1. Ti migration along the fcc Rh Σ11 (113)[1-10] symmetric tilt GB: RPBE (remark: the same calculation in r2SCAN missed its lab check) segregation energy, E_seg, with respect to the most stable bulk site in Rh (negative for attraction) -0.04 eV
2. interphase-boundary diffusion of Sn along coincidence-matched Rh(111)/O-terminated α-quartz SiO2(0001), surface cell ratio 13:4, misorientation 13.9°, ε1 = -1.5% and ε2 = -1.5% in SiO2: RPBE (remark: the same calculation in r2SCAN missed its lab check; an idealized interface; metastable, as the host can rebuild around the defect) segregation energy, E_seg, with respect to the most stable bulk site in Rh (negative for attraction) -0.89 eV
3. O diffusion along the coincidence interface of Rh(111) with N-terminated wurtzite AlN(000-1), surface cell ratio 4:3, misorientation 30°, ε1 = -0.1% and ε2 = -0.1% in AlN: RPBE (remark: the same calculation in r2SCAN missed its lab check; an idealized interface; metastable, as the host can rebuild around the defect) segregation energy, E_seg, with respect to the most stable bulk site in Rh (negative for attraction) -1.38 eV